Computed values

Calculations on GdRh (Pm-3m) with DFT (r2SCAN) yield a formation energy of -0.78 eV per atom. In the lab, it shows a formation enthalpy of -140 kJ/mol, or -0.75 eV/atom (298 K, high temperature calorimetry).

Calculations on YMgNi (Cmcm, no. 63) with DFT (r2SCAN) yield a shear modulus of 29 GPa and a Young's modulus of 75 GPa.